Calculated properties

1. K4GeSi2Te6 (C2): DD-r2SCANH with spin-orbit coupling DD-r²SCANH direct–fundamental gap difference E$_{g}$,dir − E$_{g}$ 0.11 eV
2. Hf$_{4}$K$_{8}$Te$_{3}$F$_{18}$ (P6$_{3}$/m): DFT-r2SCAN ΔE$_{f}$ -3.19 eV atom⁻¹
3. sodium zirconium titanium nitride (NaZr$_{3}$TiN$_{5}$) (C2/m): DFT-r2SCAN ΔE$_{f}$ -1.71 eV atom⁻¹
4. Hf-Mo compound HfMo$_{2}$ (Fd-3m): DFT-r2SCAN D$_{calc}$ 11.42 g/cm^3, decomposition energy (negative if stable) -111 meV per atom, total density of states (TDOS) at E$_{F}$ 0.47 per eV per atom; vs measured: HfMo2 (phase not stated): density = 11.5 g/cm³ (approximate)
5. PdAsS (Pca21), wavelength: 633, thickness: 10: DFT-PBEsol lowest plasma energy E$_{p}$ over electric-field directions 3.23 eV, reflectance (633 nm) 49 %, plasmonic figure of merit −ε′/ε″ at 633 nm 0.00, CIELAB lightness 74, CIELAB a* 3, CIELAB b* -1
6. CsHgScI6 (I-4): r2SCAN+rVV10 calculated smallest direct band-gap energy E$_{g}$,dir 0.93 eV
7. calcium gold germanide (Ca$_{4}$Au$_{5}$Ge$_{3}$) (Cm): DFT-r2SCAN calculated band gap 0.00 eV
8. iron molybdenum sulfide (FeMo$_{2}$S$_{4}$) (C2/c): r2SCAN, averaged at 300 K direction-averaged hole mass 1.58 m_0
9. ordered HfGeTe$_{2.5}$Se$_{0.5}$ (Cm): r2SCAN+rVV10 ΔE$_{f}$ -0.67 eV atom⁻¹
10. InTi$_{2}$N MAX phase: DFT-r2SCAN net magnetic moment μ 0.00 μB/atom
11. calcium hafnium sulfide (CaHf$_{2}$S$_{4}$) (P2/m): r2SCAN+rVV10 net magnetic moment μ 0.00 μB/atom
12. AgCuS (Cmcm): DFT-r2SCAN D$_{calc}$ 6.14 g/cm^3, decomposition energy (negative if stable) 12 meV per atom, cohesive energy per atom 3.42 eV atom⁻¹; vs measured: density = 6.194 g/cm³ (stromeyerite, X-ray density)
13. Ni-Ti-Al compound Ni$_{2}$TiAl (Fm-3m): DFT-r2SCAN electrical resistivity at 300 K 41.9 micro-ohm cm
14. radium hydride (Ra$_{2}$H) (P3m1): r2SCAN+rVV10 calculated band gap 0.00 eV
15. BaPtC3 (P6/mmm): r2SCAN, harmonic softest optical mode frequency at the Γ point (r2SCAN, negative for an unstable mode) 55 1/cm, highest zone-centre mode frequency from r²SCAN, neglecting LO–TO splitting 1394 1/cm, lowest cell-doubling phonon frequency (r2SCAN, negative if imaginary) 11 1/cm, r2SCAN most negative phonon frequency (0 if no imaginary modes) 0 1/cm, upper limit of the r2SCAN phonon spectrum 1441 1/cm, average phonon frequency ⟨ω⟩ calculated with r2SCAN 556 1/cm
16. PdGeS (Pmn2$_{1}$): r2SCAN+rVV10 mean atomic volume 17.5 Å3/atom
17. Ge$_{2}$TeI$_{2}$ (P-3m1): r2SCAN+D4 mean atomic volume 32.3 Å3/atom
18. Zn$_{3}$P$_{2}$F$_{2}$ (P-3m1): DFT-r2SCAN mean atomic volume 16.2 Å3/atom
19. gallium oxide (Ga$_{2}$O$_{3}$) (Cc): DFT-r2SCAN calculated smallest direct band-gap energy E$_{g}$,dir 2.91 eV; vs measured: Ga2O3 (β, C2/m): smallest direct gap = 4.9 eV (ARPES)
20. WSeS (P-6m2): optB86b-vdW D$_{calc}$ 8.46 g/cm^3, decomposition energy (negative if stable) 13 meV per atom
21. LiBi (P4/mmm): isotropic Eliashberg theory in PBEsol, with spin-orbit coupling superconducting transition temperature from isotropic Eliashberg theory including spin-orbit coupling 1.4 K
22. lithium aluminum selenide (LiAlSe₂) (Pna2₁, #33): DD-r2SCANH with spin-orbit coupling DD-r²SCANH direct–fundamental gap difference E$_{g}$,dir − E$_{g}$ 0.00 eV
23. SnPb$_{3}$Po$_{4}$ (Pm-3m): DFT-r2SCAN net magnetic moment μ 0.00 μB/atom
24. LaBrCl (P4/nmm): r2SCAN+rVV10 net magnetic moment μ 0.00 μB/atom